First-principles data

## Zr3Fe4Si4 (Immm)
r²SCAN results
volume: 14.7 Å³/atom